Simulation summary

compound  symmetry  case  method  result
Li5H4F  C2/m  -  PET-MAD-S 1.6 (machine-learned potential)  softest optical mode frequency at q = 0 (negative if unstable) 234.9 cm-1
monoclinic Al2GaInP4  Cm  -  DFT-r2SCAN  softest optical mode frequency at q = 0 (negative if unstable) 71.22 cm-1; mean electronic dielectric constant ε∞ 8.353; static refractive index n(0) averaged over directions 2.890
trigonal Al5As3InP3  P3m1  -1% (0001) biaxial strain  DFT-PBEsol  softest optical mode frequency at q = 0 (negative if unstable) 36.35 cm-1
MgBeSi2As4  I-4  -  DFT-r2SCAN  softest optical mode frequency at q = 0 (negative if unstable) 99.50 cm-1; average lattice thermal conductivity at 300 K 29.87 W m⁻¹ K⁻¹; lattice thermal conductivity perpendicular to the c axis at 300 K 29.82 W m⁻¹ K⁻¹; c-axis lattice thermal conductivity at 300 K 29.96 W m⁻¹ K⁻¹; average lattice thermal conductivity of the isotopically pure crystal at 300 K 30.16 W m⁻¹ K⁻¹
trigonal Cd6S3Se2Te  P3m1  -  DFT-PBEsol  softest optical mode frequency at q = 0 (negative if unstable) 20.00 cm-1
trigonal HfSSe  P3m1  +2% (0001) biaxial strain  PET-OMAD-S+D3(BJ) (machine-learned potential)  softest optical mode frequency at q = 0 (negative if unstable) 20.84 cm-1
hexagonal Ag2SrZn3  P6/mmm  -  DFT-PBEsol  softest optical mode frequency at q = 0 (negative if unstable) 74.76 cm-1; ρab (phonon-limited, 300 K) 15.67 μΩ cm; ρph(300 K) along c 10.13 μΩ cm; electron-phonon interaction constant lambda 0.501; electronic mean free path at T = 300 K 8.600 nm
trigonal HfLaNbO6  P-31c  +1% (0001) biaxial strain, out-of-plane dimension fixed  DFT-r2SCAN  softest optical mode frequency at q = 0 (negative if unstable) 64.83 cm-1; mean electronic dielectric constant ε∞ 4.305; static refractive index n(0) averaged over directions 2.075; birefringence Δn (ne − no) -0.192